Calculated properties

Compound, Space group, Theory, Remark, Result
In2PbCl2Br2, C2/m, r2SCAN+rVV10, -, bulk modulus 18 GPa
rhombohedral Rb₂K₂BeAs₂, "R3̄m, no. 166", HISS, -, shear modulus (Hill average) 5.88 GPa; Young's modulus (Hill average) 15.75 GPa; elastic constant C11 28.60 GPa; elastic constant C12 10.05 GPa; elastic constant C13 7.46 GPa; elastic constant C33 41.04 GPa
monoclinic Rb₂BaThS₄, "P2/m, no. 10", PBEsol, without LO-TO splitting, highest zone-center phonon 277 cm-1
Mg2Zn5O7, R3m, HISS, -, calculated smallest direct gap 3.700 eV